Simulation summary

[optB86b-vdW] parallel bilayer of SnSe2 on HfSe2 midway between AbC AbC and AbC BcA stacking, site order bottom to top, uppercase = anion, coherently strained layers (remark: not checked against measurements; sensitive to the choice of valence shells): energy difference ΔE from the AbC AbC configuration = 24.36 meV per unit cell, perpendicular distance between facing atomic planes of neighbouring layers = 3.170 angstrom